Simulation summary

| Formula | Symmetry | Case | Functional | Remark | Result | measured |
|---|---|---|---|---|---|---|
| SrRuSi2 | P21/m | - | HSE12s | - | density of states within about 0.2 eV of the Fermi level 0.349 states/eV per atom | - |
| LaCoPdP2 | - | (110)-cut slab, about 8 Å thick ({100} on the underlying tetragonal axes), with Ni for the outermost Co | HSE | - | density of states within about 0.2 eV of the Fermi level 0.366 states/eV per atom | - |
| Pd4P | I41/a | - | GGA-PBEsol | - | density of states within about 0.2 eV of the Fermi level 0.415 states/eV per atom; shear modulus (Hill average) 45.31 GPa; Young's modulus (Hill average) 125.7 GPa; elastic constant C11 262.3 GPa; elastic constant C12 125.5 GPa; elastic constant C13 156.4 GPa | Pd4P (amorphous): shear modulus = 28.2 GPa, Young's modulus = 80.5 GPa |
| WCr8 | I4/mmm | (110) face, 6.1 Å film | WC | - | density of states within about 0.2 eV of the Fermi level 1.182 states/eV per atom | - |
| BaCoO2 | P3121 | (10-10) face, 16.4 Å film | GAM | - | density of states within about 0.2 eV of the Fermi level 0.710 states/eV per atom; spin polarisation near the Fermi level -100 %; largest spin moment on one atom 2.445 μB | - |
| Mg6AuBi2 | P-62m | (10-10) face, 19.8 Å film | HISS | - | density of states within about 0.2 eV of the Fermi level 0.115 states/eV per atom | - |
| BaMgAuZn | R3m | (11-20) face, 4.7 Å film | HSE | - | density of states within about 0.2 eV of the Fermi level 0.525 states/eV per atom | - |
| Au3SbBi2 | Cmcm | (100) face, 20.4 Å film | HSE | - | density of states within about 0.2 eV of the Fermi level 0.393 states/eV per atom | - |
| Ti6Ga2As | P-62m | (10-10) face, 12.1 Å film | r²SCAN | - | density of states within about 0.2 eV of the Fermi level 1.020 states/eV per atom | - |
| TaW2MoN4 | P-6m2 | - | r²SCAN | - | density of states within about 0.2 eV of the Fermi level 0.323 states/eV per atom | - |
| Sc4Pd2Ag | R-3m | - | GGA-PBEsol | - | density of states within about 0.2 eV of the Fermi level 0.895 states/eV per atom; shear modulus (Hill average) 23.99 GPa; Young's modulus (Hill average) 66.20 GPa; elastic constant C11 120.9 GPa; elastic constant C12 92.81 GPa; elastic constant C13 68.14 GPa | - |
| CoMoAs2 | P63/mmc | (10-10) surface, 8.9 Å film | r²SCAN | - | density of states within about 0.2 eV of the Fermi level 0.742 states/eV per atom | - |
| MgSc4Al5 | P4/mmm | - | GGA-PBEsol | - | density of states within about 0.2 eV of the Fermi level 0.573 states/eV per atom; shear modulus (Hill average) 41.90 GPa; Young's modulus (Hill average) 105.8 GPa; elastic constant C11 112.1 GPa; elastic constant C12 51.85 GPa; elastic constant C13 66.40 GPa | - |
| MgRh4Ge6 | I-42m | (001) face, 9.0 Å film | GGA-PBEsol | - | density of states within about 0.2 eV of the Fermi level 0.462 states/eV per atom | - |
| TiSiNbGe3 | C2 | (100) face, 8.6 Å film | GGA-PBEsol | - | density of states within about 0.2 eV of the Fermi level 0.591 states/eV per atom | - |
| BaAuO2 | P63/mmc | - | mTASK | doubtful: a missing or small moment may come from starting with too little spin, or none | density of states within about 0.2 eV of the Fermi level 1.621 states/eV per atom | - |
| V3Ru | Fm-3m | - | HSE | - | density of states within about 0.2 eV of the Fermi level 0.480 states/eV per atom; mean Fermi velocity 6.001 10⁵ m/s | - |
| PdNiIn2Bi | P3m1 | (11-20) face, 8.9 Å film | r²SCAN | - | density of states within about 0.2 eV of the Fermi level 0.453 states/eV per atom | - |
| RhCu8 | I4/mmm | (110) face, 21.5 Å film | r2SCAN+D3(BJ)-ATM | - | density of states within about 0.2 eV of the Fermi level 0.430 states/eV per atom | - |
| TiNb2Mo3 | Cmm2 | (010) face, 4.5 Å film | r2SCAN+D3(BJ)-ATM | - | density of states within about 0.2 eV of the Fermi level 1.175 states/eV per atom | - |
| rock salt indium monoselenide | - | - | HSE | - | density of states within about 0.2 eV of the Fermi level 0.455 states/eV per atom; mean Fermi velocity 9.016 10⁵ m/s | - |
| ordered NbW0.2Mo0.8 | P4/mmm | (101) face, 9.4 Å film | rev-vdW-DF2 | - | density of states within about 0.2 eV of the Fermi level 0.939 states/eV per atom | - |
| Pd4AuIn | C2/m | (100) face, 16.8 Å film | DFT-LDA | doubtful | density of states within about 0.2 eV of the Fermi level 0.577 states/eV per atom | - |
| In4Sn5 | C2/m | - | N12 | - | density of states within about 0.2 eV of the Fermi level 0.478 states/eV per atom | - |